Computed values

Within a collision-limit estimate on PBE0-D3(BJ), the gas-phase reaction [AlCl2(NEt2)]2 → 2 AlCl2(NEt2) (remark: not checked against measurements) is found to have an upper limit of log10 k∞ (k∞ in s⁻¹) at 200 °C of -9.2, an upper limit of log10 k∞ (k∞ in s⁻¹) at 300 °C of -4.0 and an upper limit of log10 k∞ (k∞ in s⁻¹) at 400 °C of -0.4.
the gas-phase reaction Ag(dmae) → Ag + dmae (dmae: 2-dimethylaminoethoxo) was studied in a collision-limit estimate on r2SCAN-D4//PBE0-D3(BJ) (remark: not checked against measurements), where its upper limit of log10 k∞ (k∞ in s⁻¹) at 200 °C equals -3.4, its upper limit of log10 k∞ (k∞ in s⁻¹) at 300 °C equals 0.1 and its upper limit of log10 k∞ (k∞ in s⁻¹) at 400 °C equals 2.6.